Simulation summary

| formula | space group | method | incompressibility [GPa] |
|---|---|---|---|
| SrAl3Si | I4mm | DFT (r2SCAN) | 61 |